First-principles data

Q: What does r2SCAN+rVV10 give for PuBiRb2Se4 (P2/m, No. 10)?
A: The electrons per atom (filled shells, Rb 4p) is 6.0, the band centre from the valence band top (filled shells, Rb 4p) is -11.38 eV, the electrons per atom (filled shells, Bi 6s) is 2.0, the band centre from the valence band top (filled shells, Bi 6s) is -10.52 eV, the electrons per atom (filled shells, Bi 6p) is 2.2 and the electrons per atom (filled shells, Pu 6d) is 2.0.

Task: estimate the r2SCAN meta-GGA result for CuZrGeP (P4/nmm, No. 129).
Answer: electrons per atom (filled shells, Ge 4p) 2.8, band centre from the Fermi level (filled shells, Ge 4p) -3.97 eV, electrons per atom (filled shells, P 3p) 4.0 and band centre from the Fermi level (filled shells, P 3p) -4.58 eV

Q: What does r2SCAN meta-GGA give for Ag5RhLa6 (Cmmm, No. 65)?
A: The electrons per atom (filled shells, Ag 4d) is 9.7 and the band centre from the Fermi level (filled shells, Ag 4d) is -5.08 eV.

Task: estimate the r2SCAN meta-GGA result for Sn3Pt2Y3 (Cmcm, No. 63).
Answer: electrons per atom (filled shells, Sn 5p) 3.0 and band centre from the Fermi level (filled shells, Sn 5p) -3.03 eV

Q: What does r2SCAN+rVV10 give for C14H8CuF4O5 (P-1, No. 2)?
A: The electrons per atom (filled shells, O 2p) is 4.8, the band centre from the valence band top (filled shells, O 2p) is -4.31 eV, the electrons per atom (filled shells, F 2p) is 5.3 and the band centre from the valence band top (filled shells, F 2p) is -5.95 eV.

Q: What does r2SCAN+rVV10 give for Cs4V2O3S4 (Pnma)?
A: The electrons per atom (filled shells, Cs 5p) is 6.0, the band centre from the valence band top (filled shells, Cs 5p) is -7.37 eV, the electrons per atom (filled shells, V 3d) is 3.3, the band centre from the valence band top (filled shells, V 3d) is -3.03 eV, the electrons per atom (filled shells, O 2p) is 4.8 and the band centre from the valence band top (filled shells, O 2p) is -3.33 eV.

Task: estimate the r2SCAN meta-GGA result for CuSr2F6 (Cmce, No. 64).
Answer: electrons per atom (filled shells, Cu 3d) 9.1, band centre from the valence band top (filled shells, Cu 3d) -1.27 eV, electrons per atom (filled shells, F 2p) 5.8 and band centre from the valence band top (filled shells, F 2p) -2.75 eV

Q: What does r2SCAN meta-GGA give for InAuHf6 (Pm-3, No. 200)?
A: The electrons per atom (filled shells, Hf 5d) is 3.1, the band centre from the Fermi level (filled shells, Hf 5d) is -1.48 eV, the electrons per atom (filled shells, Au 5d) is 9.4, the band centre from the Fermi level (filled shells, Au 5d) is -5.19 eV, the electrons per atom (filled shells, In 5s) is 1.1 and the band centre from the Fermi level (filled shells, In 5s) is -6.54 eV.

Task: estimate the r2SCAN+U+rVV10 result for C10H20MnO12 (P-1, No. 2).
Answer: electrons per atom (filled shells, O 2p) 4.8 and band centre from the valence band top (filled shells, O 2p) -4.96 eV

Q: What does r2SCAN meta-GGA give for InAgSc (P-62m, No. 189)?
A: The electrons per atom (filled shells, In 5p) is 2.7 and the band centre from the Fermi level (filled shells, In 5p) is -2.76 eV.

Q: What does r2SCAN meta-GGA give for Bi3Sc10Te3 (P-62m, No. 189)?
A: The electrons per atom (filled shells, Te 5s) is 1.7, the band centre from the Fermi level (filled shells, Te 5s) is -13.06 eV, the electrons per atom (filled shells, Te 5p) is 4.5 and the band centre from the Fermi level (filled shells, Te 5p) is -4.89 eV.

Task: estimate the r2SCAN+rVV10 result for arsenic pentachloride (AsCl5) (Pmmn, No. 59).
Answer: electrons per atom (filled shells, As 4s) 1.3, band centre from the valence band top (filled shells, As 4s) -12.81 eV, electrons per atom (filled shells, As 4p) 2.4, electrons per atom (filled shells, Cl 3p) 5.3 and band centre from the valence band top (filled shells, Cl 3p) -1.79 eV

Task: estimate the r2SCAN meta-GGA result for LaPd2Ga (Pnma).
Answer: electrons per atom (filled shells, La 5d) 2.0, band centre from the Fermi level (filled shells, La 5d) -2.56 eV, electrons per atom (filled shells, La 4f) 0.2, band centre from the Fermi level (filled shells, La 4f) -2.16 eV, electrons per atom (filled shells, Pd 4d) 9.2 and band centre from the Fermi level (filled shells, Pd 4d) -3.23 eV

Task: estimate the r2SCAN meta-GGA result for Rh5RuB4 (C2/m, No. 12).
Answer: electrons per atom (filled shells, Ru 4d) 7.1, band centre from the Fermi level (filled shells, Ru 4d) -3.22 eV, electrons per atom (filled shells, Rh 4d) 8.1, band centre from the Fermi level (filled shells, Rh 4d) -3.23 eV, electrons per atom (filled shells, B 2p) 2.3 and band centre from the Fermi level (filled shells, B 2p) -4.54 eV

Q: What does r2SCAN meta-GGA give for InZn5Ni6 (Immm, No. 71)?
A: The electrons per atom (filled shells, In 5p) is 3.0 and the band centre from the Fermi level (filled shells, In 5p) is -4.25 eV.

Q: What does r2SCAN+rVV10 give for La8SiAs5 (I-4)?
A: The electrons per atom (filled shells, La 5d) is 2.1, the electrons per atom (filled shells, La 4f) is 0.2, the band centre from the Fermi level (filled shells, La 4f) is -1.83 eV, the electrons per atom (filled shells, Si 3p) is 2.9, the band centre from the Fermi level (filled shells, Si 3p) is -1.59 eV and the electrons per atom (filled shells, As 4s) is 1.5.

Q: What does r2SCAN meta-GGA give for stannite copper zinc germanium selenide (I-42m, No. 121)?
A: The electrons per atom (filled shells, Ge 4p) is 2.2, the electrons per atom (filled shells, Se 4p) is 4.7 and the band centre from the valence band top (filled shells, Se 4p) is -3.91 eV.

Task: estimate the r2SCAN meta-GGA result for La2Ru2Al (Immm).
Answer: electrons per atom (filled shells, La 5d) 2.1, band centre from the Fermi level (filled shells, La 5d) -2.16 eV, electrons per atom (filled shells, La 4f) 0.2, band centre from the Fermi level (filled shells, La 4f) -1.53 eV, electrons per atom (filled shells, Ru 4d) 7.5 and band centre from the Fermi level (filled shells, Ru 4d) -1.83 eV

Q: What does r2SCAN+rVV10 give for AlH4 (P-31m)?
A: The electrons per atom (filled shells, Al 3p) is 1.7, the band centre from the valence band top (filled shells, Al 3p) is -3.01 eV, the electrons per atom (filled shells, H 1s) is 1.1 and the band centre from the valence band top (filled shells, H 1s) is -2.28 eV.

Task: estimate the r2SCAN meta-GGA result for Rh2NiGa (Fm-3m).
Answer: electrons per atom (filled shells, Rh 4d) 8.4, band centre from the Fermi level (filled shells, Rh 4d) -2.91 eV, electrons per atom (filled shells, Ni 3d) 8.6, band centre from the Fermi level (filled shells, Ni 3d) -2.41 eV, electrons per atom (filled shells, Ga 4s) 1.2 and band centre from the Fermi level (filled shells, Ga 4s) -7.50 eV

Task: estimate the r2SCAN meta-GGA result for DyCeS3 (Pnma, No. 62).
Answer: electrons per atom (filled shells, Ce 5d) 1.8, electrons per atom (filled shells, Ce 4f) 1.2, band centre from the valence band top (filled shells, Ce 4f) -0.36 eV, electrons per atom (filled shells, Dy 5d) 1.8, electrons per atom (filled shells, S 3p) 4.7 and band centre from the valence band top (filled shells, S 3p) -3.13 eV

Q: What does r2SCAN+rVV10 give for Zr2CrIn2Se6 (C2/m, No. 12)?
A: The electrons per atom (filled shells, Se 4p) is 4.6 and the band centre from the valence band top (filled shells, Se 4p) is -3.75 eV.

Task: estimate the r2SCAN+rVV10 result for C8H2ClIN2S2Se2 (Pc).
Answer: electrons per atom (filled shells, C 2p) 2.3, band centre from the valence band top (filled shells, C 2p) -6.10 eV, electrons per atom (filled shells, H 1s) 0.6, band centre from the valence band top (filled shells, H 1s) -7.32 eV, electrons per atom (filled shells, N 2p) 3.2 and band centre from the valence band top (filled shells, N 2p) -5.00 eV

Task: estimate the r2SCAN meta-GGA result for BiLaNaKO5 (P4/nmm, No. 129).
Answer: electrons per atom (filled shells, K 3p) 6.0, band centre from the valence band top (filled shells, K 3p) -12.25 eV, electrons per atom (filled shells, La 5d) 1.1, band centre from the valence band top (filled shells, La 5d) -1.90 eV, electrons per atom (filled shells, La 4f) 0.2 and band centre from the valence band top (filled shells, La 4f) -0.81 eV

Q: What does r2SCAN meta-GGA give for IrRuNiTa (Pmmm, No. 47)?
A: The electrons per atom (filled shells, Ta 5d) is 3.9, the band centre from the Fermi level (filled shells, Ta 5d) is -3.56 eV, the electrons per atom (filled shells, Ni 3d) is 8.7, the band centre from the Fermi level (filled shells, Ni 3d) is -2.25 eV, the electrons per atom (filled shells, Ru 4d) is 7.3 and the band centre from the Fermi level (filled shells, Ru 4d) is -2.90 eV.

Q: What does r2SCAN meta-GGA give for Pb2NdAl3O8 (Pn-3m)?
A: The electrons per atom (filled shells, Pb 6s) is 1.8, the band centre from the valence band top (filled shells, Pb 6s) is -5.41 eV, the electrons per atom (filled shells, Pb 6p) is 1.0, the band centre from the valence band top (filled shells, Pb 6p) is -2.22 eV, the electrons per atom (filled shells, Nd 5d) is 1.2 and the band centre from the valence band top (filled shells, Nd 5d) is -2.30 eV.

Task: estimate the r2SCAN+rVV10 result for C28H24O4S4 (P-1).
Answer: electrons per atom (filled shells, C 2p) 2.8, band centre from the valence band top (filled shells, C 2p) -5.24 eV, electrons per atom (filled shells, H 1s) 0.7, band centre from the valence band top (filled shells, H 1s) -6.03 eV, electrons per atom (filled shells, O 2p) 4.5 and band centre from the valence band top (filled shells, O 2p) -5.18 eV

Q: What does r2SCAN meta-GGA give for Au2PdLa (Pmmn, No. 59)?
A: The electrons per atom (filled shells, La 5d) is 2.3, the band centre from the Fermi level (filled shells, La 5d) is -3.00 eV, the electrons per atom (filled shells, La 4f) is 0.2, the band centre from the Fermi level (filled shells, La 4f) is -2.93 eV, the electrons per atom (filled shells, Pd 4d) is 9.3 and the band centre from the Fermi level (filled shells, Pd 4d) is -2.76 eV.

Task: estimate the r2SCAN meta-GGA result for Fe4ZrMg (F-43m, No. 216).
Answer: electrons per atom (filled shells, Zr 4d) 3.4, band centre from the Fermi level (filled shells, Zr 4d) -2.11 eV, electrons per atom (filled shells, Fe 3d) 6.8 and band centre from the Fermi level (filled shells, Fe 3d) -2.28 eV

Q: What does r2SCAN meta-GGA give for Sn2La8Si (C2/m, No. 12)?
A: The electrons per atom (filled shells, La 5d) is 2.3, the band centre from the Fermi level (filled shells, La 5d) is -1.39 eV, the electrons per atom (filled shells, La 4f) is 0.1, the band centre from the Fermi level (filled shells, La 4f) is -1.06 eV, the electrons per atom (filled shells, Sn 5s) is 1.3 and the band centre from the Fermi level (filled shells, Sn 5s) is -7.20 eV.

Q: What does r2SCAN meta-GGA give for SrZnGa3 (I4mm)?
A: The electrons per atom (filled shells, Zn 3d) is 9.9, the band centre from the Fermi level (filled shells, Zn 3d) is -7.63 eV, the electrons per atom (filled shells, Ga 4s) is 1.2, the band centre from the Fermi level (filled shells, Ga 4s) is -6.23 eV, the electrons per atom (filled shells, Ga 4p) is 2.5 and the band centre from the Fermi level (filled shells, Ga 4p) is -3.08 eV.

Q: What does r2SCAN+rVV10 give for AuCeBaSe3 (Cmcm, No. 63)?
A: The electrons per atom (filled shells, Ba 5p) is 6.0, the band centre from the valence band top (filled shells, Ba 5p) is -13.77 eV, the electrons per atom (filled shells, Ce 5d) is 1.9, the electrons per atom (filled shells, Ce 4f) is 1.3, the band centre from the valence band top (filled shells, Ce 4f) is -0.24 eV and the electrons per atom (filled shells, Au 5d) is 9.6.